Computed values

LAK predicts that a thin (001)-oriented layer of scandium nitride (ScN) (about 11 Å thick, with aluminum in place of the outermost scandium) has an electron affinity (EA) of 4.67 eV.
PBEsol predicts that a (010)-oriented BaSbBr surface (space group Fdd2, #43) (5.1 Å thin film) has an electron affinity (EA) of 2.73 eV.
PBEsol predicts that the (100) surface of MgCdF4 (space group Cmmm) (7.0 Å film) has an electron affinity (EA) of 4.71 eV.
PBE predicts that the (001) facet of yttrium niobium oxide (YNbO₄) (space group P2/c, #13) (8.0 Å thin film) has an electron affinity (EA) of 3.65 eV.
PBEsol gives a two-dimensional crystal of tungsten telluride (WTe₂) an electron affinity (EA) of 3.82 eV.
HSE06@PBE gives a (010)-oriented ordered GeS₀.₅Te₀.₅ surface (space group Cm, #8) (4.0 Å thin film) an electron affinity (EA) of 3.66 eV.
HSE06@PBE gives a (100)-oriented orthorhombic Bi₂Se₃ surface (5.8 Å thin film) an electron affinity (EA) of 4.30 eV.
rSCAN gives the (100) facet of lithium silver fluoride (LiAgF₂) (space group Pmn2₁, #31) (6.3 Å thin film) an electron affinity (EA) of 4.48 eV.
r2SCAN gives the (11-20) surface of MgZnSSe (space group P3m1) (10.0 Å film) an electron affinity (EA) of 3.20 eV.
PBE predicts that the (101̄0) facet of thallium vanadium oxide (Tl₄V₂O₇) (space group P3̄m1, #164) (10.5 Å thin film) has an electron affinity (EA) of 3.00 eV.
PBEsol predicts that a (101̄0)-oriented wurtzite AlN surface (10.8 Å thin film) has an electron affinity (EA) of 3.04 eV. Measurements on AlN (P63mc) find an electron affinity of 1.9 eV.
revTPSS predicts that a thin (100)-oriented layer of CsHF₂ (thickness ≈ 9 Å, indices referred to the ordered cell) has an electron affinity (EA) of 0.81 eV.